monoclinic K2PbHgI4 (C2/m, monoclinic) by r2SCAN shifted to the HSE06 gap with spin–orbit coupling -> principal refractive index at 589 nm (15° from a) 2.34, RI at 589 nm (along b) 2.41, principal index of refraction at λ = 589 nm with vibration direction 34° from c 2.46